DFT results

* Na<sub>18</sub>MnV<sub>5</sub>Cl<sub>36</sub> (space group P-1): HSE06 volume per atom 23.2 A^3/atom
* AlTe<sub>3</sub> (space group Ibam): r²SCAN+D4 volume per atom 43.8 A^3/atom
* CaHf<sub>2</sub>N<sub>3</sub> (space group P-3m1): r²SCAN+rVV10 calculated density 9.84 g/cm³, ΔE vs. competing phases -10 meV/atom, E<sub>coh</sub> per atom 6.97 eV atom⁻¹, total density of states (TDOS) at E<sub>F</sub> 0.17 per eV per atom
* NaPd<sub>4</sub> (space group I4/m): r2SCAN calculated density 9.61 g/cm³, ΔE vs. competing phases 100 meV/atom, E<sub>coh</sub> per atom 3.50 eV atom⁻¹, total density of states (TDOS) at E<sub>F</sub> 0.85 per eV per atom